TM gives PdCoO$_2$ delafossite a D(E) averaged from about 0.2 eV below to about 0.2 eV above E$_F$ of 0.152 states/eV per atom and a ⟨v$_F$⟩ of 5.537 10⁵ m/s.

HSE06 hybrid DFT gives Zr$_2$AuAg [I4/mmm] (cell parameters taken from Zr$_2$AuZn) a D(E) averaged from about 0.2 eV below to about 0.2 eV above E$_F$ of 0.874 states/eV per atom and a ⟨v$_F$⟩ of 5.647 10⁵ m/s.

r2SCAN meta-GGA gives TiNi$_4$Cu [F$\bar{4}$3m] (remark: doubtful) a D(E) averaged from about 0.2 eV below to about 0.2 eV above E$_F$ of 0.578 states/eV per atom.

AM05 gives In$_4$NAs$_3$ [P3m1] (pressurized to 6 GPa) a D(E) averaged from about 0.2 eV below to about 0.2 eV above E$_F$ of 0.094 states/eV per atom.

r2SCAN meta-GGA gives MnP-type palladium monosilicide (-3.6% axial strain in the [001] direction) a D(E) averaged from about 0.2 eV below to about 0.2 eV above E$_F$ of 0.246 states/eV per atom, a ΔE vs. the undeformed cell of 7.588 meV per atom and a uniaxial stress (+ tensile, − compressive) of -4.502 GPa.

v2-sregTM predicts that WMoN [C2/m] has a D(E) averaged from about 0.2 eV below to about 0.2 eV above E$_F$ of 0.538 states/eV per atom.

r2SCAN meta-GGA gives Au$_2$In$_2$PbSb [R3m] a D(E) averaged from about 0.2 eV below to about 0.2 eV above E$_F$ of 0.323 states/eV per atom.

HISS+SOC predicts that MgIr$_2$Sn$_2$ [P$\bar{3}$m1] (biaxially strained by +0.75% in the (11$\bar{2}$0) plane) has a D(E) averaged from about 0.2 eV below to about 0.2 eV above E$_F$ of 0.322 states/eV per atom, a ΔE vs. the undeformed cell of 1.906 meV per atom and a mean in-plane normal stress in the tension-positive convention of 2.136 GPa.